formula	space group	functional	remark	static dielectric constant
Cs2Ga2AsPO	Cm	DFT-PBEsol	doubtful	12
cubic B4AsP3	P-43m, #215	DFT-PBEsol	doubtful	10
triclinic Zn3AsPO8	P1, #1	DFT-PBEsol	-	10
monoclinic ordered Mg0.5Zn0.5Se	Cm, #8	DFT-PBEsol	-	9
triclinic ordered Mg1.5Zn0.5GaPN4	P1, #1	DFT-PBEsol	-	9
BeOsSi	I4mm	SG4	-	33
tetragonal ordered Hf0.5Zr0.5Si0.5Ge0.5O4	I-4m2, #119	DFT-PBEsol	-	14
monoclinic ordered Sn0.5Si0.25Ge0.25N	Cm, #8	DFT-PBEsol	-	28
monoclinic CsUO3Br	P21/m, #11	DFT (r2SCAN)	-	10
Al2Si2S5O	Cm	DFT-PBEsol	-	12
rhombohedral KInCl3	R3, #146	DFT-PBEsol	-	10
rhombohedral ZnHfO3	R-3, #148	DFT-PBEsol	-	20
tetragonal AcOBr	P4/nmm, #129	DFT (r2SCAN)	-	13
orthorhombic Ca2BiPO6	Cmc21, #36	DFT-PBEsol	-	12
tetragonal ordered Cs0.5Rb0.5HBr2	I422, #97	DFT-PBEsol	-	7
K2NaGaH6	Fm-3m	SG4	-	10
cubic KAg3ZrSe4	P-43m, #215	DFT-PBEsol	-	7
Mg2Al3GaS4Se4	P1	DFT-PBEsol	-	8
monoclinic Rb2CaZn2Se3S	Cm, #8	DFT-PBEsol	-	10
chalcopyrite LiGaTe2	I-42d	DFT-PBEsol	-	10
monoclinic ordered MgGeP1.5Sb0.5	C2, #5	DFT-PBEsol	doubtful	14
orthorhombic ZnIn2Se2S2	Cmm2, #35	DFT-PBEsol	doubtful	11
Na3LiH12Si8O24	P1	DFT-PBEsol	doubtful: the cell isn't fully relaxed	6
CsK3Na4Se2Te2	I4mm	DFT-PBEsol	-	10